mBJ predicts that an yttrium dopant on a magnesium site (Y_Mg) (site 2 of 2) in ordered Mg₀.₄Cd₀.₂Zn₀.₄O [#8] (dopant: Y, 25%) has a computed widest gap near the Fermi level of 2.517 eV and a computed gap between filled and empty levels of 0.000 eV.

DFT-PBE gives ordered Sn₀.₅Ge₀.₅O₂ [#14] a lattice constant a of 4.966 Å, a lattice constant b of 4.970 Å, a lattice constant c of 4.991 Å, a density of 6.896 g/cm³, a mean distance to the nearest neighbour of 1.942 Å and a β of the conventional cell of 93.43 °.

DFT-r2SCAN gives Li3PSe3S [Cm] a computed band gap of 2.47 eV.

DFT-PBE predicts that Ni3Fe4Pd2Co3 [P321] has a density of 9.049 g/cm³, a mean distance to the nearest neighbour of 2.542 Å, a lattice constant a of 4.485 Å, a lattice constant c of 8.313 Å, a mean distance from Fe to its 12 nearest neighbours of 2.573 Å and a mean distance from Pd to its 12 nearest neighbours of 2.578 Å.